{"compound": "oxygen vacancy in amorphous indium–zinc oxide (In:Zn atomic ratio 1:3)", "system": "independent structural model 6 with 153 atoms", "method": "r2SCAN + transition-state theory", "remark": "a learned potential made the glass; not checked against measurements; corrected for the glass's own relaxation", "Arrhenius E_a of defect diffusivity D, charge +2, 100–400 °C [eV]": 1.40, "log D_0 (base 10, D_0 in cm²/s) from the Arrhenius relation D = D_0 exp(-E_a/kT), q = +2, 100 to 400 °C": -0.3}
{"compound": "O-vacancy defect in amorphous InGaZnO₄", "system": "independent structural model 2 with 168 atoms", "method": "r2SCAN + transition-state theory", "remark": "a learned potential made the glass; not checked against measurements", "Arrhenius E_a of defect diffusivity D, charge +2, 100–400 °C [eV]": 1.11, "log D_0 (base 10, D_0 in cm²/s) from the Arrhenius relation D = D_0 exp(-E_a/kT), q = +2, 100 to 400 °C": -1.9}